Calculated properties

Compound & Case & Functional & Remark & Result \\
\hline
amorphous In-Ga-Zn oxide (In:Ga:Zn = 4:2:3) & O atom (bonded to 2 In, 1 Ga and 1 Zn; 3.55 Å from the defect) at interstitial H (charge +1; as a hydroxyl; nearest metals Zn at 2.4 Å, In at 2.5 Å, Zn at 2.6 Å, In at 2.7 Å and Ga at 3.0 Å) & HSE06 on r2SCAN geometries & such values missed their lab check; a learned potential made the glass & ¹⁷O C_Q 2.39 MHz \\
InGaZnO4 in a low-density amorphous state at 5.53 g/cm³ & O atom (bonded to 2 In, 1 Ga and 1 Zn; 2.84 Å from the defect) at an O vacancy holding two H (charge +2; as one H on metal and a hydroxyl; the missing O was bonded to 1 In, 1 Ga and 1 Zn; nearest metals Zn at 1.9 Å, In at 2.1 Å, Ga at 2.7 Å, Zn at 3.4 Å and Zn at 3.4 Å) & HSE06 on r2SCAN geometries & such values missed their lab check; a learned potential made the glass; the sign means little, as η is near 1 & ¹⁷O C_Q 2.88 MHz \\
amorphous InZnO_x (In/Zn = 5/1) & O atom (bonded to 3 In and 1 Zn; 2.57 Å from the defect) at interstitial H (charge -1; as H on metal; nearest metals In at 1.9 Å, In at 1.9 Å, In at 2.1 Å, In at 3.0 Å and In at 3.2 Å) & LAK on r2SCAN geometries & such values missed their lab check; a learned potential made the glass; usually not the lowest form at this charge & ¹⁷O C_Q -1.64 MHz \\
amorphous-phase In2O3 & O atom (bonded to 3 In; to 4 In without the defect; 2.79 Å from the defect) at an O vacancy (charge +2; the missing O was bonded to 3 In; nearest metals In at 2.2 Å, In at 2.4 Å, In at 2.6 Å, In at 3.2 Å and In at 3.6 Å) & DFT-r2SCAN & such values missed their lab check; a learned potential made the glass & ¹⁷O C_Q 5.39 MHz; η (EFG) 0.26 \\
amorphous GaZnO_x (Ga/Zn = 5/1) & O atom (bonded to 3 Ga at 1.84 to 1.92 Å), defect-free, melt-quenched sample 2 & r2SCAN with semicore states & such values missed their lab check; a learned potential made the glass & ¹⁷O C_Q 5.28 MHz \\
amorphous oxide with a metal composition of In:Ga:Zn = 10:1:1 & O atom (bonded to 2 In and 1 Ga; 3.20 Å from the defect) at interstitial H (charge +1; as a hydroxyl; nearest metals In at 2.6 Å, In at 2.6 Å, In at 3.0 Å, In at 3.1 Å and In at 3.2 Å) & HSE06 on r2SCAN geometries & such values missed their lab check; a learned potential made the glass; includes a lasting rearrangement of the glass & ¹⁷O C_Q 5.66 MHz \\
amorphous In-Ga-Zn oxide (In:Ga:Zn = 1:1:2) & O atom (bonded to 2 Ga and 1 Zn; 3.57 Å from the defect) at an O vacancy (charge 0; the missing O was bonded to 1 In and 2 Ga; nearest metals Ga at 1.5 Å, Ga at 1.6 Å, In at 2.3 Å, Zn at 3.1 Å and Ga at 3.4 Å) & DFT-r2SCAN & such values missed their lab check; a learned potential made the glass & ¹⁷O C_Q 4.65 MHz; η (EFG) 0.06 \\
amorphous In-Ga-Zn oxide (In:Ga:Zn = 2:2:1) & O atom (bonded to 1 In and 2 Ga; 1.61 Å from the defect) at interstitial H (charge +1; as a hydroxyl; nearest metals Ga at 2.3 Å, Ga at 2.5 Å, Ga at 2.6 Å, In at 2.7 Å and In at 3.5 Å) & LAK on r2SCAN geometries & such values missed their lab check; a learned potential made the glass; includes a lasting rearrangement of the glass; the sign means little, as η is near 1 & ¹⁷O C_Q 2.92 MHz \\
amorphous In-Ga-Zn oxide (In:Ga:Zn = 2:1:2) & O atom (bonded to 3 In; 3.11 Å from the defect) at an O vacancy (charge 0; the missing O was bonded to 3 In and 1 Ga; nearest metals Ga at 1.6 Å, In at 1.9 Å, In at 2.4 Å, In at 2.4 Å and Ga at 3.5 Å) & DFT-r2SCAN & such values missed their lab check; a learned potential made the glass & ¹⁷O C_Q 6.22 MHz; η (EFG) 0.22 \\
amorphous oxide with a metal composition of In:Ga:Zn = 1:4:1 & O atom (bonded to 3 Ga at 1.89 to 1.93 Å), defect-free, melt-quenched sample 1 & LAK on r2SCAN geometries & such values missed their lab check; a learned potential made the glass & ¹⁷O C_Q 6.12 MHz \\
amorphous In-Ga-Zn oxide (In:Ga:Zn = 2:1:1) & O atom (of a hydroxyl; neighbours Ga at 1.93 Å (which has 4 O), Zn at 2.01 Å (5 O), In at 2.30 Å (6 O); H at 0.974 Å; 0.97 Å from the defect) at interstitial H (charge -1; as a hydroxyl; nearest metals Ga at 2.3 Å, Zn at 2.5 Å, In at 2.7 Å, In at 2.8 Å and Zn at 2.8 Å) & DFT-r2SCAN & such values missed their lab check; a learned potential made the glass; it may ionize in a larger cell; metals trap two of the electrons, and in HSE06 such forms are almost never as stable as charge +1; includes a lasting rearrangement of the glass & ¹⁷O C_Q -6.18 MHz; η (EFG) 0.54 \\
amorphous oxide with a metal composition of In:Ga:Zn = 1:2:1 & O atom (bonded to 1 In, 2 Ga and 1 Zn; 3.79 Å from the defect) at interstitial H (charge -1; as a hydroxyl; nearest metals Zn at 2.5 Å, Zn at 2.5 Å, Zn at 2.5 Å, Ga at 3.2 Å and Ga at 3.2 Å) & HSE06 on r2SCAN geometries & such values missed their lab check; a learned potential made the glass; metals trap two of the electrons, and in HSE06 such forms are almost never as stable as charge +1; includes a lasting rearrangement of the glass & ¹⁷O C_Q 2.14 MHz \\
amorphous oxide with a metal composition of In:Ga:Zn = 1:3:2 & O atom (bonded to 1 In and 2 Ga; 3.77 Å from the defect) at an O vacancy (charge 0; the missing O was bonded to 3 Ga; nearest metals Ga at 1.4 Å, Ga at 1.7 Å, Ga at 2.1 Å, Ga at 3.5 Å and Ga at 3.5 Å) & LAK on r2SCAN geometries & such values missed their lab check; a learned potential made the glass & ¹⁷O C_Q 2.70 MHz \\
amorphous In-Ga oxide (In:Ga = 3:1) & O atom (bonded to 3 In at 2.04 to 2.08 Å), defect-free, quenched sample 2 & HSE06 on r2SCAN geometries & such values missed their lab check; a learned potential made the glass & ¹⁷O C_Q 5.33 MHz \\
amorphous oxide with a metal composition of In:Ga:Zn = 5:1:3 & O atom (bonded to 2 In and 2 Zn; 3.61 Å from the defect) at interstitial H (charge +1; as a hydroxyl; nearest metals Zn at 2.6 Å, In at 2.8 Å, Zn at 2.8 Å, In at 2.9 Å and Ga at 3.0 Å) & HSE06 on r2SCAN geometries & such values missed their lab check; a learned potential made the glass; includes a lasting rearrangement of the glass & ¹⁷O C_Q -2.86 MHz \\
amorphous InGaO_x (In/Ga = 1/1) & O atom (bonded to 2 In and 1 Ga; 2.60 Å from the defect) at an O vacancy holding one H (charge +1; as H on metal; the missing O was bonded to 2 In and 2 Ga; nearest metals In at 2.2 Å, Ga at 2.4 Å, Ga at 2.4 Å, In at 2.8 Å and Ga at 3.4 Å) & DFT-r2SCAN & such values missed their lab check; a learned potential made the glass & ¹⁷O C_Q 5.68 MHz; η (EFG) 0.08 \\
amorphous In-Ga oxide (In:Ga = 1:2) & O atom (bonded to 1 In and 2 Ga; 3.11 Å from the defect) at an O vacancy holding one H (charge -1; as H on metal; the missing O was bonded to 1 In and 3 Ga; nearest metals In at 2.0 Å, Ga at 2.1 Å, Ga at 2.2 Å, Ga at 2.4 Å and Ga at 3.2 Å) & LAK on r2SCAN geometries & such values missed their lab check; a learned potential made the glass; metals trap two of the electrons, and in HSE06 such forms are almost never as stable as charge +1 & ¹⁷O C_Q 4.24 MHz \\
amorphous InGaO_x (In/Ga = 2/1) & O atom (bonded to 1 In and 2 Ga at 1.84 to 2.23 Å), defect-free, melt-quenched sample 2 & HSE06 on r2SCAN geometries & such values missed their lab check; a learned potential made the glass & ¹⁷O C_Q 6.18 MHz \\
amorphous-phase Ga2O3 & O atom (bonded to 3 Ga; 2.87 Å from the defect) at an O vacancy (charge 0; the missing O was bonded to 3 Ga; nearest metals Ga at 1.5 Å, Ga at 1.7 Å, Ga at 2.2 Å, Ga at 3.3 Å and Ga at 3.5 Å) & DFT-r2SCAN & such values missed their lab check; a learned potential made the glass & ¹⁷O C_Q 5.03 MHz; η (EFG) 0.47 \\
amorphous oxide with a metal composition of In:Ga:Zn = 3:1:2 & O atom (bonded to 2 In and 1 Ga; 3.02 Å from the defect) at interstitial H (charge -1; as a hydroxyl; nearest metals Zn at 2.3 Å, In at 2.4 Å, In at 2.7 Å, In at 2.8 Å and In at 3.0 Å) & LAK on r2SCAN geometries & such values missed their lab check; a learned potential made the glass; metals trap two of the electrons, and in HSE06 such forms are almost never as stable as charge +1; includes a lasting rearrangement of the glass & ¹⁷O C_Q 4.10 MHz \\
amorphous In-Ga-Zn oxide (In:Ga:Zn = 4:1:1) & O atom (bonded to 3 In and 1 Zn at 1.91 to 2.22 Å), defect-free, quenched sample 1 & r2SCAN with semicore states & such values missed their lab check; a learned potential made the glass & ¹⁷O C_Q -2.32 MHz \\
amorphous GaZnO_x (Ga/Zn = 1/2) & O atom (bonded to 4 Zn; 2.13 Å from the defect) at an O vacancy holding one H (charge -1; as H on metal; the missing O was bonded to 4 Zn; nearest metals Zn at 1.6 Å, Zn at 1.8 Å, Zn at 1.9 Å, Zn at 2.1 Å and Zn at 2.9 Å) & LAK on r2SCAN geometries & such values missed their lab check; a learned potential made the glass; it may ionize in a larger cell; metals trap two of the electrons, and in HSE06 such forms are almost never as stable as charge +1 & ¹⁷O C_Q 0.36 MHz \\
amorphous InZnO_x (In/Zn = 2/1) & O atom (bonded to 3 In; 3.70 Å from the defect) at an O vacancy (charge +2; the missing O was bonded to 3 In; nearest metals In at 2.1 Å, In at 2.6 Å, In at 3.4 Å, In at 3.5 Å and In at 3.5 Å) & DFT-r2SCAN & such values missed their lab check; a learned potential made the glass; the sign means little, as η is near 1 & ¹⁷O C_Q -4.95 MHz; η (EFG) 0.98 \\
amorphous InZnO_x (In/Zn = 1/1) & O atom (bonded to 3 In; 2.98 Å from the defect) at an O vacancy holding one H (charge -1; as H on metal; the missing O was bonded to 4 In; nearest metals In at 1.9 Å, In at 2.1 Å, In at 2.3 Å, In at 2.6 Å and Zn at 3.1 Å) & LAK on r2SCAN geometries & such values missed their lab check; a learned potential made the glass; it may ionize in a larger cell; metals trap two of the electrons, and in HSE06 such forms are almost never as stable as charge +1 & ¹⁷O C_Q -3.33 MHz \\